Computed values

Compound  System  Method  Remark  Result
amorphous SiO2 with 4.1 OH per 100 Å² of surface  reaction O-H* + Hf(NMe2)4 → O-Hf(NMe2)3* + HNMe2 (Hf(NMe2)4 = tetrakis(dimethylamido)hafnium) at a full inhibitor layer of dichlorodimethylsilane (bound by SiMe2Cl2 + H* → SiC2H6Cl* + HCl; 2.8 per nm²), less one molecule per cell,, 1.45 nm² supercell, gas pressure 10 Pa  transition-state theory on r2SCAN+rVV10  not checked against measurements; from a constrained structure, not a true saddle; one patch of a glass that a learned potential made; the slab has a lower form; with estimated vibrations  k_B T² d ln k/dT for the reaction from the adsorbed state at 250 °C 0.05 eV; lg(A/s⁻¹) for the forward reaction of the adsorbed reactant, T = 250 °C 9.9; base-10 logarithm of the unimolecular rate constant from the adsorbed state in s⁻¹ at 250 °C 9.4; log10 of the backward rate constant (s⁻¹) at 250 °C 2.3; decadic logarithm of the reaction probability per incident molecule at 250 °C -2.9
Cu(111) (clean surface)  reaction EtI → I* + C2H5* (EtI = iodoethane), 0.88 nm² supercell, gas pressure 10 Pa  transition-state theory on optB88-vdW//r2SCAN+rVV10  r2SCAN+rVV10 missed its lab check on sticking probabilities  k_B T² d ln k/dT for the reaction from the adsorbed state at 250 °C 0.29 eV; base-10 logarithm of the unimolecular rate constant from the adsorbed state in s⁻¹ at 250 °C 10.9; log10 of the backward rate constant (s⁻¹) at 250 °C 5.2; log10(forward TOF / s⁻¹) at 250 °C, without the back reaction 4.2
Ru(0001) (clean surface)  reaction MoCl5 → MoCl4* + Cl* at a full inhibitor layer of trimethoxy(propyl)silane (bound by Si(nPr)(OMe)3 → SiC6H15O3* + ½ H2; 1.9 per nm²), 1.57 nm² supercell, gas pressure 10 Pa  transition-state theory on rev-vdW-DF2//r2SCAN+rVV10  not checked against measurements; an unconfirmed saddle; its electronic state is in doubt; the inhibitors move aside, over an unknown barrier; with estimated vibrations  k_B T² d ln k/dT for the reaction from the adsorbed state at 400 °C 0.17 eV; base-10 logarithm of the unimolecular rate constant from the adsorbed state in s⁻¹ at 400 °C 11.9; log10(forward TOF / s⁻¹) at 400 °C, without the back reaction 4.1
Cu2O(100) with 5.6 bridging OH/nm² (model of native copper oxide)  reaction Ru(EtCp)2 → C14H17Ru* + H* (by C-H scission; Ru(EtCp)2 = bis(ethylcyclopentadienyl)ruthenium) at a full inhibitor layer of acetic acid (bound by AcOH + OH* → C2H3O2* + H2O; 5.6 per nm²), 1.43 nm² supercell, gas pressure 10 Pa  transition-state theory on HSE06-D3(BJ)//r2SCAN+rVV10  not checked against measurements; a higher saddle may lie on the way; other bonds change too; with estimated vibrations  k_B T² d ln k/dT for the reaction from the adsorbed state at 250 °C 3.65 eV; base-10 logarithm of the unimolecular rate constant from the adsorbed state in s⁻¹ at 250 °C -21.1; log10(forward TOF / s⁻¹) at 250 °C, without the back reaction -30.0
amorphous HfO2 with 6.7 OH per 100 Å² of surface  reaction Ru(tmm)(CO)3 → Ru(tmm)(CO)2* + CO (Ru(tmm)(CO)3 = tricarbonyl(trimethylenemethane)ruthenium) at a full inhibitor layer of 3-hexyne (bound by hexyne + H* → C6H11*; 2.5 per nm²), less one molecule per cell,, 1.19 nm² supercell, gas pressure 10 Pa  transition-state theory on rev-vdW-DF2//r2SCAN+rVV10  not checked against measurements; one patch of a glass that a learned potential made; with estimated vibrations  k_B T² d ln k/dT for the reaction from the adsorbed state at 250 °C 2.10 eV; base-10 logarithm of the unimolecular rate constant from the adsorbed state in s⁻¹ at 250 °C -7.1; log10 of the backward rate constant (s⁻¹) at 250 °C 11.3; decadic logarithm of the reaction probability per incident molecule at 250 °C -19.1
bare TiN(100)  reaction Ru(tmm)(CO)3 → Ru(tmm)(CO)2* + CO* (Ru(tmm)(CO)3 = tricarbonyl(trimethylenemethane)ruthenium) at a full inhibitor layer of N,N-dimethylaniline (bound by PhNMe2 → C8H10N* + ½ H2; 2.2 per nm²), 1.78 nm² cell, gas at 10 Pa  transition-state theory on optB88-vdW//r2SCAN+rVV10  not checked against measurements; its electronic state is in doubt; with estimated vibrations  k_B T² d ln k/dT for the reaction from the adsorbed state at 250 °C 1.88 eV; base-10 logarithm of the unimolecular rate constant from the adsorbed state in s⁻¹ at 250 °C -6.8; log10(forward TOF / s⁻¹) at 250 °C, without the back reaction -14.7
amorphous TiO2 with 4.1 OH per 100 Å² of surface  reaction [C4H9S]* + Ru(EtCp)2 → EtCp* + [C4H9S]Ru(EtCp) (Ru(EtCp)2 = bis(ethylcyclopentadienyl)ruthenium) at a full inhibitor layer of butanethiol (bound by BuSH + OH* → C4H9S* + H2O; 2.7 per nm²), 1.46 nm² supercell, gas pressure 10 Pa  transition-state theory on rev-vdW-DF2//r2SCAN+rVV10  not checked against measurements; from a constrained structure, not a true saddle; one patch of a glass that a learned potential made; the constraint may raise the top; the products lie above the transition state; with estimated vibrations  k_B T² d ln k/dT for the reaction from the adsorbed state at 250 °C 2.06 eV; base-10 logarithm of the unimolecular rate constant from the adsorbed state in s⁻¹ at 250 °C -7.2; decadic logarithm of the reaction probability per incident molecule at 250 °C -18.7
Mo(110) (clean surface)  reaction MoO2Cl2 → MoOCl2* + O* at a full inhibitor layer of 1-hexyne (bound by BuCCH → C6H9* + ½ H2; 5.9 per nm²), less one molecule per cell,, 1.54 nm² supercell, gas pressure 10 Pa  transition-state theory on optB88-vdW//r2SCAN+rVV10  not checked against measurements; from a constrained structure, not a true saddle; other bonds change too; the top may be a constrained point on the way into the layer; with estimated vibrations  k_B T² d ln k/dT for the reaction from the adsorbed state at 400 °C 0.28 eV; base-10 logarithm of the unimolecular rate constant from the adsorbed state in s⁻¹ at 400 °C 10.0; log10 of the backward rate constant (s⁻¹) at 400 °C -7.1; decadic logarithm of the reaction probability per incident molecule at 400 °C -2.0